With DFT (PBEsol), we obtain for TiTaRu2(110) (P4/mmm, tetragonal) (6.5 Å slab) a density of states within about 0.2 eV of the Fermi level of 0.783 states/eV per atom.

Calculations on TiRu2Cu (P4/mmm, tetragonal) with DFT (PBEsol) yield a density of states within about 0.2 eV of the Fermi level of 1.145 states/eV per atom and a mean Fermi velocity of 3.284 10⁵ m/s.

With LDA (VWN), we obtain for a sheet of NbSSe (R3m) (2 layers) a density of states within about 0.2 eV of the Fermi level of 0.897 states/eV per atom.

Calculations on ZrNiGe2 (Pmn21) with r2SCAN meta-GGA yield a density of states within about 0.2 eV of the Fermi level of 0.371 states/eV per atom.

With DFT (PBE), we obtain for a (110) thin film of PdNi3 (roughly 8 Å in thickness, a {111} face of the cubic parent, outermost palladium substituted with gold) a density of states within about 0.2 eV of the Fermi level of 1.614 states/eV per atom, a spin polarisation near the Fermi level of -77.73 % and a largest spin moment on one atom of 0.734 μB.

Calculations on the (110) surface of CrB4 (Immm) (9.7 Å film) with DFT-LDA (remark: doubtful) yield a density of states within about 0.2 eV of the Fermi level of 0.326 states/eV per atom.

With RPBE, we obtain for B20 NiSi (P213) a density of states within about 0.2 eV of the Fermi level of 0.333 states/eV per atom.

With r2SCAN+rVV10, we obtain for Ta2MoSi6(001) (C222, orthorhombic) (6.5 Å slab) a density of states within about 0.2 eV of the Fermi level of 0.775 states/eV per atom.

With r2SCAN meta-GGA, we obtain for InGaNSb (R3m, rhombohedral) a density of states within about 0.2 eV of the Fermi level of 0.149 states/eV per atom.

Calculations on the (100) surface of Cr3B4 (Immm) (5.8 Å film) with DFT (PBE) (remark: doubtful) yield a density of states within about 0.2 eV of the Fermi level of 0.802 states/eV per atom.

With DFT (PBE), we obtain for ZrGa2 (Cmmm, orthorhombic) a density of states within about 0.2 eV of the Fermi level of 0.347 states/eV per atom.

With DFT (PBE), we obtain for the (001) surface of Fe2Ni3 (Immm) (19.0 Å film) a density of states within about 0.2 eV of the Fermi level of 0.953 states/eV per atom, a spin polarisation near the Fermi level of -65.78 % and a largest spin moment on one atom of 2.794 μB.

Calculations on the (11-20) surface of CuPt-ordered InGaSb2 (R3m) (6.6 Å film) with DFT-LDA yield a density of states within about 0.2 eV of the Fermi level of 0.087 states/eV per atom.

With r2SCAN meta-GGA, we obtain for the (110) surface of LaIrP (I41md) (5.8 Å film) a density of states within about 0.2 eV of the Fermi level of 0.425 states/eV per atom.

With r2SCAN meta-GGA, we obtain for FeNiB2(010) (Pmn21, orthorhombic) (10.4 Å slab) (remark: doubtful) a density of states within about 0.2 eV of the Fermi level of 0.552 states/eV per atom.

Calculations on TiVO4(100) (Cmmm, orthorhombic) (13.0 Å slab) with AM05 yield a density of states within about 0.2 eV of the Fermi level of 0.296 states/eV per atom, a spin polarisation near the Fermi level of 96.22 % and a largest spin moment on one atom of 0.958 μB.